Calculated properties

| Compound | Case | Functional | Remark | Lowest principal static permittivity | Middle principal static permittivity | Highest principal static permittivity |
|---|---|---|---|---|---|---|
| perovskite SrTiO₃ with 6 Sr replaced by Ba and 6 Ti by Zr in a supercell of 8 formula units | single SQS realization, stress-free, space group Cm, pseudocubic a ≤ b ≤ c, single-domain, 0 K, fixed-strain (clamped) response | r²SCAN+rVV10 with PBEsol's Born charges and ε∞ | this method missed its lab check; the cell is polar, so this may be a frozen ferroelectric's response; omits the quantum motion that keeps real SrTiO3 non-polar | 42.3 | 72.2 | 82.9 |
| perovskite SrZrO₃ with 1 Zr replaced by In and 1 O by F in a supercell of 8 formula units | lowest-energy configuration found, zero stress, space group P1, pseudocubic axes a ≤ b ≤ c, single-domain response at 0 K and constant strain | DFT-PBEsol | the same calculation in r2SCAN+rVV10 missed its lab check; the cell is polar, so this may be a frozen ferroelectric's response | 28.0 | 31.0 | 36.0 |
| Zn-alloyed rock-salt MgO containing 8 Zn in place of Mg per 16 formula units | one SQS supercell relaxed to zero stress, P1 symmetry, a_pc ≤ b_pc ≤ c_pc, monodomain, fixed-strain response at T = 0 K | DFT-PBEsol | the same calculation in r2SCAN+rVV10 missed its lab check; r2SCAN+rVV10 misses the rise in permittivity seen in real (Be,Mg)O films | 15.8 | 16.2 | 16.9 |
| perovskite BaTiO₃ with 2 Ba replaced by Sr and 2 Ti by Hf in a supercell of 8 formula units | single SQS realization, stress-free, space group Cm, pseudocubic a ≤ b ≤ c, single-domain, 0 K, fixed-strain (clamped) response | DFT (LDA) | the same calculation in r2SCAN+rVV10 missed its lab check; the cell is polar, so this may be a frozen ferroelectric's response | 33.5 | 73.0 | 74.8 |